Computed values

Compound & System & Functional & Remark & Minimum Ag-Ag interatomic distance in the cluster [angstrom] & d_min to surface O [angstrom] & qB(cluster) [e] & ms of the cluster (Hirshfeld, net) [μ_B] & Adhesion energy relative to the free cluster frozen in its supported geometry (positive = bound) [eV] \\
\hline
a 5-atom Ag cluster on bare rutile TiO2(110) & lowest heaped or upright form & r2SCAN+rVV10 & the heaped form may be barely stable, or a saddle; depends on the slab's thickness & 2.61 & 2.33 & 0.97 & 0.0 & 3.78 \\